DFT results

According to HSE06, B on Ga's site next to Sc on Ga's site in wurtzite GaN (P63mc) (charge +1, spin 1/2, about Cs symmetry, nucleus: Ga with 4 N at 1.92 to 2.03 Å, 5.22 Å from the atom with the most spin, mean of 2 alike) (remark: the isotropic part lacks core polarization) has a Fermi contact term for ⁶⁹Ga of -9.39 MHz and a dipolar hyperfine coupling T(⁶⁹Ga) (A∥ = A_iso + 2T) of 0.83 MHz.

According to PBEsol on HSE06 geometries, In on Ga's site next to a vacancy of Ga in beta-Ga2O3 (C2/m) (charge -1, spin 1, on the Ga site with 4 O at a mean 1.84 Å and the Ga site with 6 O at a mean 2.00 Å, about Cs symmetry, nucleus: Ga with 6 O at 1.91 to 2.09 Å, 1.98 Å from the atom with the most spin, mean of 2 alike) (remark: the isotropic part lacks core polarization) has a Fermi contact term for ⁶⁹Ga of -45.9 MHz and a dipolar hyperfine coupling T(⁶⁹Ga) (A∥ = A_iso + 2T) of -0.20 MHz.